Computed values

Crystal, Symmetry, Case, Functional, Remark, Result
InAlAs2, P3m1, -1% biaxial strain in the (11-20) plane, hybrid DFT (HSE06), -, theoretical lowest direct bandgap 1.447 eV; ΔE vs. the undeformed cell 2.188 meV per atom; ⟨σ_∥⟩ (tension positive) -1.353 GPa
NaLi3Nb4O12, Im-3m, -, DFT (PBEsol), -, formation energy from the elements -2.53 eV per atom
Ni2N, P4_2/mnm, -, DFT (PBEsol), -, density of states N(E) averaged over approximately E_F ± 0.2 eV 1.082 states/eV per atom
Ru4Ni5, I4/mmm, -, hybrid DFT (HSE06), -, density of states N(E) averaged over approximately E_F ± 0.2 eV 0.926 states/eV per atom
Cu3Au-type VPt3, -, -, PBEsol+DMFT, -, maximum long-time d-shell magnetic moment in the paramagnetic phase 1.316 μB; max. instantaneous d moment 2.198 μB; quasiparticle mass renormalization 2.052
HgCd6S3Se4, R3m, -, vdW-DF, doubtful, density of states N(E) averaged over approximately E_F ± 0.4 eV 0.292 states/eV per atom
HfNiAgAl, F-43m, -, HSE12, -, C44 75.51 GPa; Voigt-Reuss-Hill Poisson ratio ν_VRH 0.376
SrMnPb, P4/nmm, same cell size and shape as SrMnGe, DFT (PBEsol), -, mean nearest-neighbour (NN) spacing 2.818 Å; mean Pb-site bond distance (CN = 4) 2.661 Å
ErAlH6, R-3m, -, hybrid DFT (HSE06), -, net magnetic moment μ 0.38 Bohr magnetons per atom
In3AuSb4, P4/mmm, -, DFT (r2SCAN), -, D_calc 7.905 g/cm3; mean nearest-neighbour (NN) spacing 2.891 Å; length of lattice vector a 4.245 Å; c-axis length 11.99 Å; mean Au-site bond distance (CN = 6) 2.910 Å
Ba4Zn2PNAs2, Pm, -1% (001) biaxial strain, r²SCAN50, "doubtful: the step to a band edge, which was taken from another method's bands, may not hold here", theoretical energy band gap 3.24 eV
LaAg3O4, Pm-3n, -, DFT (PBEsol), -, Voigt-Reuss-Hill Poisson ratio ν_VRH 0.410; polycrystalline longitudinal sound velocity 4.779 km s⁻¹; S-wave velocity of the polycrystalline material 1.870 km s⁻¹; Debye temperature from elastic constants 262.1 K
MgVGaO4, Imma, -, BEEF-vdW, doubtful: it includes the strain energy of another functional's geometry, formation energy from the elements -2.32 eV per atom
Al2SnTe, I-42d, same cell size and shape as Al2SnSe, DFT (r2SCAN), -, bulk modulus K 77 GPa
CaB2O4, Cccm, -, MACE-MPA-0 (machine-learned potential), -, bulk modulus K 102 GPa
Mg3Hg2SeTe4, R3m, -1% (0001) biaxial strain, DFT (PBEsol), -, hole effective mass (harmonic mean over directions) 0.151 m0; ΔE vs. the undeformed cell 1.491 meV per atom; ⟨σ_∥⟩ (tension positive) -0.733 GPa